Simulation summary

the transition state for diffusion of O into the Si-terminated C49-TiSi2(021) surface (axes a < c < b, 1.2 O atoms/nm², between its most stable site up to 2.37 Å deep and that 2.37 to 4.73 Å deep) was studied in rev-vdW-DF2 (remark: the real surface would probably be partly covered by its own adatoms), where its lower frequency of the two O modes orthogonal to the reaction coordinate in a rigid host equals 410 1/cm and its O vibrational frequency (higher of two transverse modes, frozen lattice) equals 613 1/cm.